Crystal, Symmetry, System, Method, Highest power factor normalised by the relaxation time at 300 K [×10¹⁰ W/(m K² s)], Highest power factor normalised by the relaxation time at 600 K [×10¹⁰ W/(m K² s)], Highest power factor normalised by the relaxation time at 900 K [×10¹⁰ W/(m K² s)]
scandium(III) selenide, C2/m, free holes, HSE06 + SOC, 4.9, 13, 23
CdZn₃S₄, P4̄3m, n-type conduction, HSE06 + SOC, 1.8, 4.9, 8.8